CCC(C)O* → CCO* + C2* on Ru(10-11) | optB88-vdW//rev-vdW-DF2 (remark: not checked against measurements) | reaction energy (each species adsorbed separately): -0.49 eV
bare molybdenum(110), reaction Hf(NMe2)4 → C8H23HfN4* + H* (by C-H scission; Hf(NMe2)4 = tetrakis(dimethylamido)hafnium) at a full inhibitor layer of butanal (bound by butanal → C4H7O* + ½ H2; 5.9 per nm²), less one molecule per cell,, supercell area of 1.54 nm² | optB88-vdW//r2SCAN+rVV10 (remark: not checked against measurements; a product has no bond to the surface, and might desorb) | reaction energy (from the separated reactants to the adsorbed products): 0.13 eV